Crystal, System, Functional, Remark, Result
CH4 adsorbed on bare GaN(10-10), "coverage 1.01 per nm², intact", r²SCAN+rVV10, -, deformation energy of the surface 0.01 eV; deformation energy of the adsorbate 0.02 eV; interaction energy of the deformed adsorbate and surface -0.31 eV; nonlocal dispersion term of the adsorption energy -0.13 eV; zero-point energy change on adsorption 0.03 eV; highest harmonic wavenumber of the adsorbate 3127 cm-1
Si2Cl6(ads) on clean Ru(0001), molecularly adsorbed at 0.99 per nm², r²SCAN+rVV10, "at best metastable, as a reacted form is lower in r2SCAN+rVV10", deformation energy of the surface 0.07 eV; deformation energy of the adsorbate 0.15 eV; interaction energy of the deformed adsorbate and surface -1.13 eV; nonlocal dispersion term of the adsorption energy -0.79 eV
imidazole adsorbed on amorphous SiO2 with 4.1 Si-CH3 per nm², molecularly adsorbed at 0.69 per nm², r²SCAN+rVV10, "one small patch, and a learned potential made the glass", deformation energy of the surface 0.06 eV; deformation energy of the adsorbate 0.01 eV; interaction energy of the deformed adsorbate and surface -0.79 eV; nonlocal dispersion term of the adsorption energy -0.37 eV
SiH4 on Si(100)-(2×1) with each dimer atom capped by a single Cl, molecularly adsorbed at 0.85 per nm², r²SCAN+rVV10, -, deformation energy of the surface 0.00 eV; deformation energy of the adsorbate 0.00 eV; interaction energy of the deformed adsorbate and surface -0.13 eV; nonlocal dispersion term of the adsorption energy -0.09 eV; zero-point energy change on adsorption 0.02 eV; highest harmonic wavenumber of the adsorbate 2246 cm-1